Calculated properties

Task: estimate the rev-vdW-DF2 result for cobalt substituting for aluminum at the coincidence interface of Al3Sc(111) with two graphene layers (one solute in every 0.87 nm², 3:16 surface cells coincident, 30° twist, graphene lattice strained by 1.8% and 1.8%) (remark: not checked against measurements; an idealized interface, with no sites tried inside the graphene).
Answer: minimum segregation energy over all sites, relative to a substitutional site in bulk Al3Sc (negative if bound) 0.51 eV

Task: estimate the PBE0-D3(BJ)//ωB97X-D3(BJ) result for the gas-phase ligand exchange Nb(CH3)3Cl2 + BH3 → NbH(CH3)2Cl2 + BH2CH3 (remark: not checked against measurements).
Answer: ΔHr(T = 298 K) -27.8 kJ mol⁻¹